[HSE06 on r2SCAN+rVV10 geometries] tetragonal (P42/nmc) Hf0.5Zr0.5O2:Fe with Fe at a cation-site fraction of 18.8% and compensating V_O at an O-site fraction of 4.69%, 0 GPa, Hf13Zr13Fe6O61 quasirandom supercell, single configuration (remark: the same calculation in r2SCAN+rVV10 missed its lab check; the tetragonal cell is distorted, and is tetragonal only on average): energy relative to the polar Pca21 phase = -28.5 meV per formula unit
[r2SCAN+rVV10 on r2SCAN geometries] interstitial Al in OSG (SiCOH) (a quarter of bridging linkages CH2), defect charge +3, E_F at mid-gap, mean over cells (lowest-energy site in each) (remark: not checked against measurements; the glass is a bond-switching model): solution energy (against bulk Al) = 5.77 eV, solution energy (against a free Al atom) = 2.03 eV
[HSE06 on r2SCAN geometries] SiGe (F-43m) with B on 6.25% of the Ge sites (1.5×10²¹ cm⁻³), ordered alloy, periodic array of neutral dopants, at the undoped r2SCAN lattice, no spin-orbit coupling (remark: this method missed its lab check): optical effective mass (undoped host with as many holes in rigid bands) = 0.349 m_e, unscreened plasma energy (undoped host with as many holes in rigid bands) = 2.41 eV
[GGA-PBEsol] wurtzite Al0.67Sc0.33N with substitutional Si (8.33% of cations) and substitutional C (8.33% of anions), fully relaxed, single Al28Sc16Si4C4N44 SQS, single domain (remark: the same calculation in r2SCAN+rVV10 missed its lab check): piezoelectric constant d33 = 30.2 pm/V, piezoelectric constant d31 = -10.5 pm/V, piezoelectric constant d15 = -2.2 pm/V, piezoelectric constant d33,f of a clamped film (along c) = 15.78 pm/V